Calculated properties

According to r2SCAN, LuOsB₄ [Pbam] has a formation energy of -0.63 eV per atom.

At the r2SCAN level, Ta6NbAl [Pm-3] shows a formation energy of -0.08 eV per atom.

According to r2SCAN, Pd7InSe2 [I4/mmm] has a formation energy of -0.31 eV per atom.

At the r2SCAN level, Ru4O3F9 [P1] shows a formation energy of -1.72 eV per atom.

According to r2SCAN, Nb₂VIr [P4₂/mmc] has a formation energy of -0.44 eV per atom.

At the r2SCAN+U level, BiMg2MnO6 [R3] shows a formation energy of -2.07 eV per atom.

At the r2SCAN+rVV10 level, C₁₀H₁₃NaO₉ [P1̄] shows a formation energy of -0.71 eV per atom.

According to r2SCAN+rVV10, PtRu₂(NH₃)₁₀Cl₁₀ [C2/m] has a formation energy of -0.61 eV per atom.

At the r2SCAN level, Ti₂Pd₂InAl [P6̄m2] shows a formation energy of -0.57 eV per atom.

According to r2SCAN, Ag₂HgO₂ [P4₃2₁2] has a formation energy of -0.27 eV per atom.

According to r2SCAN+U, LiTlPuCl₅ [C2/c] has a formation energy of -2.02 eV per atom.

At the r2SCAN level, Li₄CdAl₃ [P4̄m2] shows a formation energy of -0.23 eV per atom.

At the r2SCAN level, BaTiV₂O₈ [C2/m] shows a formation energy of -2.98 eV per atom.

At the r2SCAN level, ZrRuSi [Pnma] shows a formation energy of -0.98 eV per atom.

At the r2SCAN level, CsH₂AsO₄ [Fdd2] shows a formation energy of -1.47 eV per atom.

At the r2SCAN level, BiTiSe₂ [P2/c] shows a formation energy of -0.90 eV per atom.